Simulation summary

crystal, symmetry, case, functional, remark, result, lab value
La3Mn2O7, I4/mmm, -, r2SCAN meta-GGA, -, ρ_calc 6.685 g/cm3; average nearest-neighbor distance 2.142 angstrom; a-axis lattice constant 3.896 angstrom; cell parameter along the c axis 20.90 angstrom; mean Mn-site bond distance (CN = 6) 2.022 angstrom, -
BaPbTiSe4, P21/m, -, vdW-DF3-opt1, doubtful, average electron effective mass 0.64 m₀, -
C7H10O5, P21, external pressure of 1 GPa, r²SCAN+D3(BJ), without LO-TO splitting, highest Γ-point phonon frequency 3303 1/cm, -
Ca2Co3Cd, R-3m, spins up-up-down, DFT (PBEsol), -, ΔE with respect to the parallel-spin start 127.7 meV per Co atom, -
Pd8Sn3Pb, Pm, -3% uniaxial strain along [100], r2SCAN meta-GGA, doubtful: two programs disagree under PBEsol, maximum first-shell bond length around palladium 3.290 angstrom, -
Zr2FePd, P4/mmm, 120° magnetic spiral, DFT (PBEsol), doubtful, maximum local spin moment 0.450 μ_B; energy relative to the FM-initialized state 69.32 meV per Fe atom, -
Tl2ZnF4, I4/mmm, -, HSE06 hybrid DFT, -, E_f -2.10 eV per atom, -
Ba3Y2MoO9, P-3m1, -, revTPSS, doubtful, average electron effective mass 0.91 m₀, -
Ti5W, Amm2, -, MS-PBEl, -, calculated band-gap energy 0.00 eV, -
Nb3Ru4Ni, I4/mmm, -, PET-OMat-S (machine-learned potential), -, polycrystalline shear modulus in the Voigt-Reuss-Hill approximation 65.60 GPa; modulus of elasticity (Hill average) 179.1 GPa; elastic stiffness c11 357.5 GPa; elastic stiffness c12 133.0 GPa; elastic stiffness c13 176.4 GPa; elastic stiffness c33 308.5 GPa, -
Y6Ir4AgAu, I4/mmm, on the lattice of Y6Cu4AgAu, r2SCAN meta-GGA, -, density of states within about 0.4 eV of the Fermi energy 0.564 states/eV per atom; polycrystalline shear modulus in the Voigt-Reuss-Hill approximation 35.42 GPa; modulus of elasticity (Hill average) 94.90 GPa; elastic stiffness c11 153.9 GPa; elastic stiffness c12 79.50 GPa; elastic stiffness c13 73.09 GPa, -
Ti8Cr, I4/mmm, -, MACE-MPA-0 (machine-learned potential), -, average volume per atom 16.4 Å^3/atom, -
RuCo3NiAg3, P1, "P1 ordering, 53% unlike pairs", DFT (PBEsol), -, average volume per atom 13.2 Å^3/atom, -
TiSi2-type TiGe2, -, "+1% (010) biaxial strain, out-of-plane dimension fixed", r2SCAN meta-GGA, -, average nearest-neighbor distance 2.641 angstrom; shortest Ge–X distance (X in the first shell) 2.641 angstrom; maximum first-shell bond length around germanium 2.935 angstrom, -
Sr2AgSb, Fm-3m, -, PET-OMat-S (machine-learned potential), -, compression modulus 32 GPa, -
PdNiGe2, P21/m, external pressure of 3 GPa, BEEF-vdW, -, average volume per atom 15.1 Å^3/atom, -
BaSeBr, Immm, -, PET-OMAD-S (machine-learned potential), -, average volume per atom 35.3 Å^3/atom, -
Cr3Se4, P-1, "+3% (001) biaxial strain, out-of-plane dimension fixed", DFT (PBEsol), -, density of states within about 0.4 eV of the Fermi energy 0.480 states/eV per atom; maximum local spin moment 2.858 μ_B; strain-induced change in total energy 14.06 meV/atom; mean biaxial stress (tension positive) 3.987 GPa, "unstrained Cr3Se4 (C2/m): ordered moment = 4 μB (for Cr, 4.2 K, Cr I site)"
Fe4Pd3Ni, I4/mmm, -0.8% biaxial strain in the (001) plane, DFT (PBEsol), -, a-axis lattice constant 3.670 angstrom; cell parameter along the c axis 14.86 angstrom; ρ_calc 9.976 g/cm3; average nearest-neighbor distance 2.581 angstrom; shortest Pd–X distance (X in the first shell) 2.577 angstrom; maximum first-shell bond length around palladium 2.648 angstrom, -
Rb2AgRuF6, Fm-3m, -, PBEsol+DMFT, -, largest paramagnetic-state d-shell local moment at long times 0.967 μ_B; max. d-shell μ_inst 1.242 μ_B, -
Y4CuO7, C2/m, -, r²SCAN+rVV10, -, average volume per atom 12.7 Å^3/atom, -
K2PbCl4, C2/m, -, DFT (PBEsol), without LO-TO splitting, highest Γ-point phonon frequency 220 1/cm, -
Y3O4At, P4/mmm, -, DFT (PBEsol), -, mh* (harmonic average over directions) 1.143 m₀; median ħω of optical transitions 6.679 eV, -
ordered SnS0.4Se0.4Te0.2, R3m, -, HSE06 hybrid DFT, -, calculated band-gap energy 0.31 eV, -